{"compound": "yttrium platinum germanide YPt3Ge", "space_group": "P4mm, tetragonal", "method": "AM05", "volume [Å³/atom]": 18.2}
{"compound": "tin platinum telluride SnPt3Te8", "space_group": "C2/m, monoclinic", "method": "rev-vdW-DF2", "volume [Å³/atom]": 27.8}
{"compound": "calcium magnesium phosphide CaMg5P4", "space_group": "P-3m1, trigonal", "method": "SG4", "volume [Å³/atom]": 20.0}
{"compound": "HfSi3C4", "space_group": "R3m, rhombohedral", "method": "mBEEF", "volume [Å³/atom]": 11.5}